Computed values

Compound	Symmetry	Functional	Mean electron mass [m_e]
BaLaAuS3	No. 63	r2SCAN+rVV10	1.10
LaCuO3	No. 14	DFT (r2SCAN)	11.00
Rb2AgEuF6	No. 2	DFT (r2SCAN)	9.70
C14H16N2O4	No. 7	r2SCAN+rVV10	5.70
Cs3PaTe4	No. 65	r2SCAN+rVV10	7.50
SrBi2Al2O7	No. 155	DFT (r2SCAN)	0.90
Li2PdP2O7	No. 74	DFT (r2SCAN)	4.70
V3Sb(PO4)4	Pm	r2SCAN+U	6.40
Cs2SrCrI6	No. 12	r2SCAN+U+rVV10	3.10
MgZnTi2O6	No. 15	DFT (r2SCAN)	3.40
KPdInCl6	No. 149	r2SCAN+rVV10	15.00
Tl3Sb2AsTe6	No. 12	r2SCAN+rVV10	0.13
RbFe2Cl6	No. 5	r2SCAN+U+rVV10	11.00
K2UNp2Se6	No. 12	r2SCAN+rVV10	1.50
CsRbSb2Se4	No. 5	r2SCAN+rVV10	0.65
BaZnTiSe4	No. 125	r2SCAN+rVV10	1.30
Cs3La2AcSe6	No. 12	r2SCAN+rVV10	0.56
Y3MoO6	R-3	r2SCAN+U	0.54
Na2MgMnO4	No. 10	r2SCAN+U	2.00
AgCu2InF8	I-4	DFT (r2SCAN)	10.00
CaAl2O4	No. 11	DFT (r2SCAN)	1.40
Ba2TeBr2	No. 164	r2SCAN+rVV10	0.57
ordered In0.5Al0.5F3	No. 163	DFT (r2SCAN)	0.61
Sr2GeSe2S2	No. 11	r2SCAN+rVV10	0.69